{"compound": "triclinic CaBr₂Cl₂", "space_group": "P-1", "method": "DFT (PBEsol)", "bulk elastic modulus [GPa]": 13}
{"compound": "rhombohedral ZnK₂Cs₂Sb₂", "space_group": "R-3m", "method": "DFT (PBEsol)", "bulk elastic modulus [GPa]": 12}
{"compound": "monoclinic V₄Ta₂AsP₅", "space_group": "Cm", "method": "SevenNet-0 (machine-learned potential)", "bulk elastic modulus [GPa]": 156}
{"compound": "CuAgGa4As2Te4", "space_group": "C222", "method": "DFT (PBEsol)", "bulk elastic modulus [GPa]": 57}